When the reaction Ir(acac)(CO)2* → Ir(acac)(CO)* + CO* on Si-terminated IrSi(011) (axes b < a < c) precovered with 6.4 Cl per nm² (1.57 nm² cell, acac: acetylacetonate) is calculated with harmonic transition-state theory on optB88-vdW//rev-vdW-DF2 (remark: the same calculation in rev-vdW-DF2 missed its lab check on clean surfaces' barriers; the surface itself rearranges; the layer rearranges into a higher form than its reference, and a lower one may exist; may be too fast, as any rise to the separated fragments isn't counted), the log10 of the forward rate constant in s⁻¹ (200 °C) is 10.2, the log10 of the forward rate constant in s⁻¹ (300 °C) is 10.7, the log10 of the forward rate constant in s⁻¹ (400 °C) is 11.0 and the log10 of the reaction probability per collision from the gas (300 °C, if the layer doesn't block it) is 0.0.
We ran harmonic transition-state theory on RPBE//rev-vdW-DF2 on the ligand-elimination step Ir(CH2CHCH2)* + H* → Ir* + CH3CHCH2* on Ir(111) (remark: the saddle is only one stage's, and another may be higher; DFT didn't follow the whole path) and found that its log10 of the forward rate constant in s⁻¹ (200 °C, per site at unit coverages) is -10.0, its log10 of the forward rate constant in s⁻¹ (300 °C, per site at unit coverages) is -6.2, its log10 of the forward rate constant in s⁻¹ (400 °C, per site at unit coverages) is -3.6 and its log10 of the backward rate constant in s⁻¹ (300 °C, per site at unit coverages) is 6.1.
When surface decomposition of CH2CN* to CHCN* + H* on the Si termination of CoSi2(111) is calculated with harmonic transition-state theory on rev-vdW-DF2 (remark: this method missed its lab check on barriers), the log10 of the forward rate constant in s⁻¹ (200 °C) is 4.5, the log10 of the forward rate constant in s⁻¹ (300 °C) is 6.2, the log10 of the forward rate constant in s⁻¹ (400 °C) is 7.4 and the log10 of the backward rate constant in s⁻¹ (300 °C, per site at unit coverages) is 6.4.
When the reaction CH* → C* + H* on Ni/Si-terminated NiSi(010) (axes b < a < c) is calculated with harmonic transition-state theory on optB88-vdW//rev-vdW-DF2 (remark: the same calculation in rev-vdW-DF2 missed its lab check on barriers), the log10 of the forward rate constant in s⁻¹ (200 °C) is 3.1, the log10 of the forward rate constant in s⁻¹ (300 °C) is 4.9, the log10 of the forward rate constant in s⁻¹ (400 °C) is 6.1 and the log10 of the backward rate constant in s⁻¹ (300 °C, per site at unit coverages) is 8.5.